HSE06 gives Cr(Pd)^0 in L12 CrPd3 (Pm-3m, cubic) (32 atoms per supercell) a net spin moment of the cell of 3.887 μB and a largest spin moment on one atom of 3.878 μB. HSE06 predicts that V(P)^0 (next to 1 B) in Al2 B3 Ga3 P8 (P222, orthorhombic) (32 atoms per supercell) (remark: doubtful) has a net spin moment of the cell of 0.500 μB and a largest spin moment on one atom of 0.060 μB. rVV10 predicts that V(Br)^0 in Ac1 Br2 I1 (Cmcm, orthorhombic) (24 atoms per supercell) has a net spin moment of the cell of 1 μB and a largest spin moment on one atom of 0.093 μB. r²SCAN gives a vanadium atom occupying a zinc lattice site in ilmenite-type zinc tin trioxide (R-3, rhombohedral) (25% V doping) a net spin moment of the cell of 2.906 μB and a largest spin moment on one atom of 2.288 μB. r²SCAN predicts that Cr(Fe) in hcp elemental iron (substituted fraction x = 1/36) (remark: doubtful: the cells may be in different spin or electronic states, so their differences needn't come from the stated change) has a net spin moment of the cell of 85.5 μB. r²SCAN predicts that Sb substituting for Mo (site 2 of 2) in Mo3VS6Se2 (P-6m2) (1 in 9) (remark: doubtful: the moment doesn't fit the electron count, so bands are partly filled on this k-mesh) has a net spin moment of the cell of 3.307 μB and a largest spin moment on one atom of 1.065 μB. PBEsol+D3(BJ) predicts that Bi(Sn) in Hg1 Sn2 Sr4 (R-3m, rhombohedral) (substituted fraction x = 1/8) (remark: doubtful) has a net spin moment of the cell of 1 μB. r²SCAN+D3(BJ) gives Bi(Ti) (3-fold site) in Mo2 S7 Te1 Ti2 (P3m1, trigonal) (substituted fraction x = 1/8) (remark: doubtful) a net spin moment of the cell of 1.27 μB.